Crystal	Case	Method	Remark	C_Q(¹⁷O) [MHz]
amorphous InGaZnO4	O atom (bonded to 1 In, 1 Ga and 1 Zn; to 2 In, 1 Ga and 1 Zn without the defect; 2.54 Å from the defect) at an O vacancy holding two H (charge +2; as one H on metal and a hydroxyl; the missing O was bonded to 2 In and 1 Zn; nearest metals In at 2.0 Å, In at 2.3 Å, Zn at 2.7 Å, Ga at 3.4 Å and Ga at 3.6 Å)	LAK on r²SCAN geometries	such values missed their lab check; a learned potential made the glass; the structure isn't a minimum in HSE06	3.59